DFT results

CaTi2N3 (space group P-3m1)
functional: GGA-PBEsol
ωln: 33.1 meV
intrinsic London penetration depth: 63 nm
clean-limit coherence length: 57 nm
superconducting gap variation over the Fermi surface: 27 %
λ⟨ω²⟩: 1044 meV²

AcPd2Si2 (space group C2/c)
functional: GGA-PBEsol
ωln: 12.3 meV
intrinsic London penetration depth: 66 nm
clean-limit coherence length: 513 nm
λ⟨ω²⟩: 168 meV²